First-principles data

According to PBEsol, the band of the Ta-O stretch of OH bonded to Ta (one mode per cell) at the reacting site after the step Ta-O-H* + HfCl4 → Ta-O-HfCl3* + HCl (earlier: TaCl5 binds at O-H and loses Cl as HCl, then H2O replaces the grafted group's Cl with OH, releasing HCl (four times)) on α-cristobalite SiO2(101) with a single-silanol density of 4.9 nm⁻² (1.6 nm² cell) (remark: not checked against measurements; the product may have lower forms; less sure, as it couples to atoms that were held) has an IIR per cell (E ⊥ surface) of 120 km/mol.
According to r2SCAN+rVV10, the band of the twist of CH2 bonded to C and Si (mixed with the rock of CH3 bonded to C; the higher in wavenumber of 2 such; one mode per cell) at the reacting site after the step Si-H* + Si(nPr)Cl3 → Si-Si(nPr)Cl2* + HCl on H-passivated Si(100)-2×1 surface made up of H–Si–Si–H dimers (1.2 nm² cell) (remark: not checked against measurements; the product may have lower forms) has an IIR per cell (E ⊥ surface) of 1.0 km/mol.